First-principles data

Crystal  Symmetry  Case  Method  Remark  Result  observed
Al6 As5 Ga2 Sb3  Cm  -  r²SCAN  -  unit cell dimension a 27.14 Å; unit-cell parameter b 4.148 Å; cell parameter along the c axis 7.182 Å  -
Br1 Cl3 Cu1 Fe1  P1  -  HSE  -  calculated maximum gap around the Fermi energy 2.203 eV; calculated energy gap between occupied and unoccupied states 2.203 eV; max. atomic spin moment ms 3.960 μ_B  -
As2 Mo1  Cmc2₁  (110) slab, 9.3 Å film  r²SCAN  -  calculated E_gap 0.00 eV  bulk As2 Mo1 (C2/m): band gap = 0 eV (a metal, no gap)
Bi2 Cl7 Tl1  P1̄  neutral Cl vacancy (V_Cl) (site 2 of 7), 40-atom cell  HSE  -  calculated maximum gap around the Fermi energy 1.998 eV; calculated energy gap between occupied and unoccupied states 1.681 eV; total spin magnetic moment of the cell 1 μ_B; max. atomic spin moment ms 0.386 μ_B  -
NaMgCuF6  P312  -  r2SCAN+rVV10  -  mean atomic volume 11.9 Å³ per atom  -
Mg3 N2  P6₃/mmc  (101̄0) slab, 6.0 Å film  HSE12  -  EA 2.44 eV  -
As4 Ba1 Co6  I4/mmm  -  PBEsol+DMFT  -  maximum long-time d-shell magnetic moment in the paramagnetic phase 0.126 μ_B; largest instantaneous d-shell moment m_inst 1.416 μ_B; quasiparticle mass renormalisation 1.381  -
S5 Se1 Ta2 W1  Cm  nanosheet, 2 layers  r2SCAN+D3(BJ)  -  cleavage energy Ecl 0.49 J/m^2  -
θ-Al₂O₃  -  -  HSE  -  calculated E_gap 6.58 eV  band gap = 7.4 eV (θ)
Ag1 Pt2 S3  P3̄m1  -  r²SCAN  -  mean atomic volume 18.7 Å³ per atom  -
Au1 Pd6 Sb2  C2/m  -  PET-OMat-S (machine-learned potential)  -  formation enthalpy -0.33 eV/atom  -
N8 Nb1 Ti7  R3̄m  -  rev-vdW-DF2  doubtful: it includes the strain energy of another functional's geometry  formation enthalpy -1.83 eV/atom  -
AuGeP2  I-42d  neutral Ge-on-P antisite, 32-atom cell  HSE  -  density of states N(E) averaged over approximately EF ± 0.4 eV 0.327 states/eV per atom  -
Ge1 Ni1 Sr2  R3m  -  HSE  -  density of states N(E) averaged over approximately EF ± 0.4 eV 0.628 states/eV per atom  -
C3 Mo1 Ti3  Cmcm  -  HSE12s  -  density of states N(E) averaged over approximately EF ± 0.4 eV 0.258 states/eV per atom  -
MoCo3Al2  P4/mmm  (110) surface, 5.8 Å film  GGA-PBEsol  -  E_surf 2.74 J/m^2  -
Al4 Cu1 Ru1  -  thin film exposing the (100) face, about 12 Å thick  HISS  -  calculated E_gap 0.00 eV  -
Nb4 O12 V1  P1  neutral interstitial F atom (Fᵢ), 34-atom cell  GGA-PBEsol  -  largest host-atom relaxation distance 1.204 Å  -
Co1 Fe1 Pt1  I4mm  (110) slab, 9.5 Å film  HSEsol  doubtful: it includes the strain energy of another functional's geometry  E_surf 2.37 J/m^2  -
Pt1 Si2 Zr2  Immm  -  r2SCAN+SOC  doubtful: it includes the strain energy of another functional's geometry  formation enthalpy -1.10 eV/atom  -
C2 Hf2 Zr1  R3̄m  -  HISS  -  density of states N(E) averaged over approximately EF ± 0.4 eV 0.384 states/eV per atom  -
C2 Ni1 Ti4  Cmcm  Al at the Ni position (Al_Ni), 1 in 6  HSE  -  substitutional energy 0.50 eV  -
HfTiBi  Pnma  (001) surface, 9.1 Å film  PET-OMAD-S (machine-learned potential)  -  E_surf 1.32 J/m^2  -
tetragonal Na3SbS4  P-421c  (100) surface, 10.6 Å film  r²SCAN  -  calculated E_gap 2.60 eV  -
HfZr2V2N5  R-3m  neutral N vacancy (next to 3 Hf and 3 V), 40-atom cell, from the pure elements  r²SCAN  doubtful: the cells may be in different spin or electronic states, so their differences needn't come from the stated change  energy of formation 1.23 eV  -
Mo1 O12 Ru1 Sr4 Ti2  I4/mmm  -  HSE12s  doubtful: the reference from which the result counts may be unsound  mixing energy relative to Sr₂TiRuO₆ and Sr₂TiMoO₆ in the P4/mmm structure -97.61 meV per atom  -
In2Te5  C2/m  sheet, 1 layer  rVV10  -  cleavage energy Ecl 0.39 J/m^2  -
Cl4 Fe1 Pd1  I4̄  Al at the Fe position (Al_Fe), 1 in 4  GGA-PBEsol  -  substitutional energy -2.48 eV  -
O4 Sr1 W1  -  thin film exposing the (010) face, about 12 Å thick (on the ordered crystal's own axes)  LDA  -  EA 3.38 eV  -
SrCaPI  R3m  -  BLYP  doubtful: it includes the strain energy of another functional's geometry  formation enthalpy -1.55 eV/atom  -
Cl2 Mn2 S1  C2/m  neutral S-on-Cl antisite (S_Cl), 30-atom cell  r2SCAN+rVV10  -  total spin magnetic moment of the cell 1 μ_B; max. atomic spin moment ms 4.471 μ_B  -
Hf2 Sc1 Zn9  C2/m  Ga at the Zn position (Ga_Zn) (site 2 of 3), 1 in 27  r2SCAN+SOC  doubtful: it includes the strain energy of another functional's geometry  substitutional energy -0.09 eV  -